First-principles data

| Formula | Symmetry | Functional | Volume [Å³/atom] |
|---|---|---|---|
| SrMnTeO$_6$ | P312, no. 149 | DFT-PBEsol | 13.4 |